Formula & Symmetry & Method & Mean distance from the Ge site to its 3 nearest neighbours [Å] \\
\hline
monoclinic Ge$_{2}$H$_{6}$Zn & P2$_{1}$/c & r2SCAN+D3(BJ) & 1.540 \\